Computed values

adsorbate-free Al(111), surface Al atom (bonded to 6 Al, and to B of the adsorbate; 0.3 Å above the adsorbate-free surface's top heavy atom) beside the adsorbed product of the step B2H6 → H* + B2H5* (B2H6 dissociates at its B-H bond), adsorption density 0.91 nm⁻² by r2SCAN on r2SCAN+rVV10 geometries (remark: the product may have lower forms) → Bader charge on Al in the ground state 0.98 e, Bader atomic charge q(Al) in the core-hole final state, hole charge counted -0.46 e
gaseous SnI4, name: tin tetraiodide by binary-encounter-Bethe (BEB) theory on G0W0 levels//ωB97X-D3(BJ) (remark: not checked against measurements) → electron-impact ionization rate constant (Maxwellian EEDF, Te = 2 eV) 1.3e-15 m³/s, electron-impact ionization rate constant (Maxwellian EEDF, Te = 3 eV) 9.9e-15 m³/s, electron-impact ionization rate constant (Maxwellian EEDF, Te = 5 eV) 5.5e-14 m³/s, electron-impact ionization rate constant (Maxwellian EEDF, Te = 10 eV) 2.4e-13 m³/s
monoclinic HfO2 (P21/c, No. 14), C-Y pair (C_O–Y_Hf), charge state 0, total spin 1/2, O site with CN = 3 (avg. O–Hf 2.08 Å), point group ≈ C1 by HSE → total net spin on carbon atoms 0.72 electrons, total net spin on hafnium atoms 0.07 electrons, total net spin on oxygen atoms 0.21 electrons, total net spin on yttrium atoms 0.00 electrons
amorphous InGaZnO4 with 6.9 OH per nm², reaction O-H* + O-SiH2I* → (O)2SiH2* + HI (later ligand exchange; following O-H* + SiH2I2 → O-SiH2I* + HI; the grafted Si is bonded to one O of the surface), 1.16 nm² cell by transition-state theory on HSE06-D3(BJ)//r2SCAN+rVV10 (remark: r2SCAN+rVV10 missed its lab check on barriers; one patch of a glass that a learned potential made; the forward barrier counts from a state in which a bond has already changed; the saddle may be that of another motion) → log₁₀ of the first-order rate constant for crossing the barrier from an intermediate, in s⁻¹, at 100 °C 6.3, log₁₀ of the first-order rate constant for crossing the barrier from an intermediate, in s⁻¹, at 200 °C 7.7, log₁₀ of the first-order rate constant for crossing the barrier from an intermediate, in s⁻¹, at 300 °C 8.6, log₁₀ of the first-order rate constant for crossing the barrier from an intermediate, in s⁻¹, at 400 °C 9.3